DFT results

| Crystal | Symmetry | Theory | Remark | Enthalpy of mixing ΔH_mix from the P-3m1 end members RhPt2Al2 and IrPt2Al2 [meV/atom] |
|---|---|---|---|---|
| IrRhPt4Al4 | No. 12 | rev-vdW-DF2 | doubtful: it includes the strain energy of another functional's geometry | 0.092 |